Simulation summary

ferroelectric orthorhombic hafnium oxide, La substitutional on Hf, charge +1, spin 1, about C1 symmetry, nucleus: Hf with 7 O at 2.02 to 2.23 Å, 2.19 Å from the atom with the most spin
functional: r2SCAN on HSE06 geometries
remark: a lower, rearranged state exists; the defect's images may have set the spin's place; the electron may be partly the host's own; the isotropic part lacks core polarization
¹⁷⁷Hf isotropic hyperfine parameter a_iso: -10.8 MHz
dipolar ¹⁷⁷Hf hyperfine coupling constant T (A∥ = a_iso + 2T): -0.33 MHz